Simulation summary

r2SCAN+rVV10 gives wurtzite AlN with Zn on 8.33% of the cation sites and Ti on 8.33% of the cation sites ((0001) film at -1% biaxial strain, one quasi-random Al40Zn4Ti4N48 cell) a mass density ρ of 3.635 g/cc, an ω<sub>eff</sub>,⊥ of the polar phonons (⊥ c) of 658 1/cm and an effective frequency of polar phonons polarised along c of 573 1/cm. PBEsol gives site-exchange disorder in scandium trialuminide in Pm-3m, cubic (degree of long-range order η = 0.90, 1 for perfect order, 0 for a random alloy) a ρ<sub>calc</sub> of 3.06 g/cc and a relative volume difference from the pristine crystal with the same number of sites (uncertain by 0.5 percentage points or more) of 0.9 %. r2SCAN+rVV10 predicts that wurtzite ZnO doped with 8.33% Mn on the cation sites (cell and ions relaxed to zero stress, single Zn<sub>44</sub>Mn<sub>4</sub>O<sub>48</sub> SQS cell) has a mass density ρ of 5.656 g/cc. r2SCAN+rVV10 gives polar orthorhombic (Pca21) ZrO2 with Si on 6.25% of the cation sites ((111) film at -1% biaxial strain, one quasi-random Zr30Si2O64 cell) a mass density ρ of 5.916 g/cc and an effective phonon frequency of the polar modes of 291 1/cm. r2SCAN+rVV10 predicts that Gd,Ti-codoped t-HfO<sub>2</sub> (P42/nmc) with 12.5% Gd and 6.25% Ti on the cation sublattice and 3.12% of O sites vacant for charge compensation (cell and ions relaxed to zero stress, single Hf<sub>26</sub>Gd<sub>4</sub>Ti<sub>2</sub>O<sub>62</sub> SQS cell) (remark: the tetragonal cell is distorted, and is tetragonal only on average; nearer to cubic than to tetragonal) has a mass density ρ of 9.855 g/cc and an effective phonon frequency of the polar modes of 285 1/cm. r2SCAN+rVV10 predicts that tetragonal (P42/nmc) Hf<sub>0.75</sub>Zr<sub>0.25</sub>O<sub>2</sub>:La with La at a cation-site fraction of 12.5% and compensating V_O at an O-site fraction of 3.12% (cell and ions relaxed to zero stress, single Hf<sub>21</sub>Zr<sub>7</sub>La<sub>4</sub>O<sub>62</sub> SQS cell) (remark: the tetragonal cell is distorted, and is tetragonal only on average; nearer to cubic than to tetragonal) has a mass density ρ of 8.976 g/cc and an effective phonon frequency of the polar modes of 243 1/cm. r2SCAN+rVV10 gives Pca2₁ HfO<sub>2</sub> with 37.5% Ce on the cation sites (cell and ions relaxed to zero stress, single Hf<sub>20</sub>Ce<sub>12</sub>O<sub>64</sub> SQS cell) (remark: the polar phase is strongly distorted) a mass density ρ of 9.007 g/cc and an effective phonon frequency of the polar modes of 225 1/cm. r2SCAN+rVV10 gives monoclinic (P21/c) ZrO2 with N on 3.12% of the anion sites and compensating vacancies on 1.56% of the O sites (stress-free, Zr32O61N2 cell) a mass density ρ of 5.788 g/cc and an effective phonon frequency of the polar modes of 351 1/cm. r2SCAN+rVV10 predicts that Ga-doped monoclinic Hf<sub>0.5</sub>Zr<sub>0.5</sub>O<sub>2</sub> (P21/c) with Ga on 6.25% of cation sites and charge-compensating vacancies on 1.56% of O sites (in-plane lattice fixed to the polar phase's (001) plane at -2% biaxial strain, most stable orientation of this phase, one Hf<sub>15</sub>Zr<sub>15</sub>Ga<sub>2</sub>O<sub>63</sub> special quasirandom structure) has a mass density ρ of 8.039 g/cc and an effective phonon frequency of the polar modes of 358 1/cm. r2SCAN+rVV10 predicts that titanium-doped tetragonal-phase HfO<sub>2</sub> (P42/nmc), doping level 6.25% of cation sites (in-plane lattice fixed to the polar phase's (111) plane at +3% biaxial strain, most stable orientation of this phase, one Hf<sub>30</sub>Ti<sub>2</sub>O<sub>64</sub> special quasirandom structure) (remark: the tetragonal cell is distorted, and is tetragonal only on average) has a mass density ρ of 10.005 g/cc and an effective phonon frequency of the polar modes of 228 1/cm. r2SCAN+rVV10 gives wurtzite AlN with 12.5% Sr and 12.5% Ti on the cation sublattice (cell and ions relaxed to zero stress, single Al<sub>36</sub>Sr<sub>6</sub>Ti<sub>6</sub>N<sub>48</sub> SQS cell) a mass density ρ of 3.656 g/cc, an ω<sub>eff</sub>,⊥ of the polar phonons (⊥ c) of 564 1/cm and an effective frequency of polar phonons polarised along c of 521 1/cm. rev-vdW-DF2 gives solid In(C6H14NS)2Cl (C6H14NS has SMILES CN(C)CC(C)(C)[S-]) (molecular crystal, space group P212121, 4 formula units per primitive cell) a D<sub>calc</sub> of 1.556 g/cc, a length of the shortest crystallographic axis of 10.587 Å, a second-largest lattice constant of 11.033 Å and a longest cell axis length of 15.157 Å. rev-vdW-DF2 predicts that solid In(C9H15N2)(Me)2 (C9H15N2 has SMILES CC(C)(C)NCc1ccc[n-]1) (molecular crystal, space group P21/c, 4 formula units per primitive cell, hypothetical packing copied from the Al analogue) (remark: the real compound may be bridged, and far less volatile) has a D<sub>calc</sub> of 1.500 g/cc and a lattice repeat distance along the unique axis of 12.758 Å. rev-vdW-DF2 predicts that solid W(C8H10)(CO)3 (C8H10 has SMILES Cc1cccc(C)c1) (molecular crystal, SG P21/m, 2 f.u./primitive cell, hypothetical packing modeled on the Cr analog) has a D<sub>calc</sub> of 2.305 g/cc, a lattice repeat distance along the unique axis of 12.840 Å and a lowest non-acoustic phonon frequency at the Gamma point of 24 1/cm. r2SCAN+rVV10 gives wurtzite Al<sub>0.83</sub>Sc<sub>0.17</sub>N doped with 4.17% Y on the cation sites (cell and ions relaxed to zero stress, single Al<sub>38</sub>Sc<sub>8</sub>Y<sub>2</sub>N<sub>48</sub> SQS cell) a mass density ρ of 3.447 g/cc, an ω<sub>eff</sub>,⊥ of the polar phonons (⊥ c) of 624 1/cm and an effective frequency of polar phonons polarised along c of 536 1/cm. r2SCAN+rVV10 gives wurtzite GaN with 8.33% Mg and 8.33% Si on the cation sublattice (cell and ions relaxed to zero stress, single Ga<sub>40</sub>Mg<sub>4</sub>Si<sub>4</sub>N<sub>48</sub> SQS cell) a mass density ρ of 5.658 g/cc, an ω<sub>eff</sub>,⊥ of the polar phonons (⊥ c) of 556 1/cm and an effective frequency of polar phonons polarised along c of 532 1/cm. r2SCAN+rVV10 gives polar orthorhombic (Pca21) ZrO2 with Gd on 6.25% of the cation sites and compensating vacancies on 1.56% of the O sites ((111) film at 0% biaxial strain, one quasi-random Zr30Gd2O63 cell) a mass density ρ of 6.114 g/cc and an effective phonon frequency of the polar modes of 287 1/cm. r2SCAN+rVV10 predicts that HfO<sub>2</sub> (T phase, P42/nmc symmetry) (lattice-matched to the polar phase's (011) plane under 0% biaxial strain, in its own preferred orientation by energy) has a mass density ρ of 10.528 g/cc and an effective phonon frequency of the polar modes of 129 1/cm. PBEsol gives Al<sub>3</sub>Li (amorphous) (structure obtained by quenching the liquid) (remark: a learned potential made the glass) a dens. of 2.14 g/cc and a volume change from the Pm-3m crystal with as many atoms (uncertain by 0.5 points or more) of 6.7 %. r2SCAN+rVV10 predicts that polar orthorhombic (Pca21) HfO2 with Mo on 12.5% of the cation sites and compensating vacancies on 6.25% of the cation sites (stress-free, one quasi-random Hf26Mo4O64 cell) has a mass density ρ of 9.461 g/cc and an effective phonon frequency of the polar modes of 283 1/cm. r2SCAN+rVV10 gives wurtzite GaN with B on 16.7% of the cation sites ((0001) film at +1% biaxial strain, one quasi-random Ga40B8N48 cell) a mass density ρ of 5.900 g/cc, an ω<sub>eff</sub>,⊥ of the polar phonons (⊥ c) of 541 1/cm and an effective frequency of polar phonons polarised along c of 448 1/cm. r2SCAN+rVV10 predicts that tetragonal (P42/nmc) HfO<sub>2</sub>:Al with Al at a cation-site fraction of 6.25% and compensating V_O at an O-site fraction of 1.56% (in-plane lattice fixed to the polar phase's (111) plane at -3% biaxial strain, most stable orientation of this phase, one Hf<sub>30</sub>Al<sub>2</sub>O<sub>63</sub> special quasirandom structure) (remark: the tetragonal cell is distorted, and is tetragonal only on average) has a mass density ρ of 10.084 g/cc and an effective phonon frequency of the polar modes of 304 1/cm. PBEsol predicts that Cl randomly substituted for N in ditungsten nitride in I4<sub>1</sub>/amd, tetragonal (9% of N sites, equivalent to 3.1 per 100 total lattice sites) (remark: a cell changed shape, which a film might not allow) has a ρ<sub>calc</sub> of 17.3 g/cc and a relative volume difference from the pristine crystal with the same number of sites (uncertain by 0.5 percentage points or more) of 3.2 %. rev-vdW-DF2 predicts that solid Cu2(iPr-guan)2 (molecular solid, space group C2221, 2 formula units in the primitive cell) has a D<sub>calc</sub> of 1.314 g/cc, a length of the shortest crystallographic axis of 9.844 Å, a second-largest lattice constant of 11.272 Å and a longest cell axis length of 21.309 Å.